When ScPt2In (Fm-3m) is calculated with r2SCAN+SOC, the computed bandgap energy is 0.00 eV.
When Li3MgW2Pd18 (I4mm) is calculated with MACE-MPA-0 (machine-learned potential), the isotropic shear modulus μ (Hill approximation) is 58.20 GPa, the VRH Young's modulus is 151.9 GPa, the max. Γ phonon freq. (computed cell) is 339.8 cm^-1, the ΔE_mix vs. P4/mmm Mg2WPd9 and P4/mmm Li2WPd9 is 0.090 meV atom⁻¹, the Hill-averaged Poisson ratio is 0.305 and the isotropic aggregate V_P is 4.421 km s⁻¹.
We ran r2SCAN+rVV10 on Fe2Ni3Cu (#123) and found that its density of states within about 0.2 eV of the Fermi energy is 0.647 states/eV per atom, its spin polarisation in the vicinity of the Fermi level is -58.15 % and its largest on-site spin moment is 2.969 μ_B.
We ran MGGAC on a (10-10)-oriented film of Rb2NaRhBr6 (film thickness ~13 Å, plane indexed on the ordered lattice, Cs replacing the outermost Rb atoms) and found that its ionization potential (IP) is 5.89 eV.
When a (100)-oriented surface of D022-TiNi3 (slab thickness = 5.3 Å) is calculated with AM05, the density of states within about 0.2 eV of the Fermi energy is 1.065 states/eV per atom.
When a Se_Sb center (site 4 of 6) in ordered In0.625Al0.375Sb (#38) (1 of 16 replaced) is calculated with r2SCAN+D3(BJ) (remark: doubtful: it includes the strain energy of another functional's geometry), the substitution energy E_sub is -0.09 eV.
We ran HSE06 hybrid DFT on Te substituting for As (site 7 of 8) in In2GaBAs4 (Pm) (1 in 16) (remark: doubtful) and found that its substitution energy E_sub is 0.74 eV.
We ran r2SCAN meta-GGA on a Cd_Zn center in Fe2ZnAl (#119) (1 of 9 replaced) and found that its unit-cell parameter a is 3.667 Å, its c-axis lattice parameter is 7.683 Å, its average nearest-neighbor distance at the 12-coordinate dopant site is 2.691 Å and its relative change in volume per atom is 1.606 %.
We ran MACE-MPA-0 (machine-learned potential) on Cu4ZnCoPb2Se8 (#38) and found that its transverse sound velocity v_t of the polycrystalline aggregate is 1.382 km s⁻¹ and its elastic Debye temperature θ_D is 160.6 K.
When Sc2Zr3C4 (#12) is calculated with r2SCAN+SOC, the density of states within about 0.4 eV of the Fermi energy is 0.357 states/eV per atom.
We ran PET-OMat-S (machine-learned potential) on ordered WGe0.8Si1.2 (#107) and found that its isotropic shear modulus μ (Hill approximation) is 142.8 GPa, its VRH Young's modulus is 344.0 GPa, its elastic stiffness coefficient c11 is 332.6 GPa, its elastic stiffness coefficient c12 is 136.2 GPa, its elastic stiffness coefficient c13 is 96.05 GPa and its elastic stiffness coefficient c33 is 427.4 GPa.
We ran MS0 on a neutral Ti vacancy (14-fold site) in Ti6Al2P (P-62m) (54-atom cell, from the pure elements) (remark: doubtful: it includes the strain energy of another functional's geometry) and found that its formation energy E_f is 2.79 eV.
We ran HSE06 hybrid DFT on Sb substituting for Zn (site 3 of 3) in Mg2HgZn3S6 (Cm) (1 in 9) (remark: doubtful) and found that its computed maximum bandgap in the neighbourhood of the Fermi energy is 1.054 eV.
When Ba2Ag3In6 (P-62m) is calculated with DFT (PBEsol), the bulk modulus K is 48 GPa.
We ran HSE06 hybrid DFT on a (110)-oriented surface of ZnO (#87) (slab thickness = 5.8 Å) and found that its ionization potential (IP) is 6.70 eV. Experiment gives ZnO (P63mc) an ionisation energy of 7.3 eV (n-type, photoelectric emission).
We ran DFT-LDA on AgAu3O6 (#1) (remark: doubtful: it includes the strain energy of another functional's geometry) and found that its ΔE_mix vs. Fdd2 Ag2O3 and Fdd2 Au2O3 is -8.898 meV atom⁻¹.